{"formula": "rhombohedral Rb2UTiO6 (rubidium uranium titanium oxide)", "sg": "R3m", "xc": "r²SCANh", "calculated band gap [eV]": 3.07}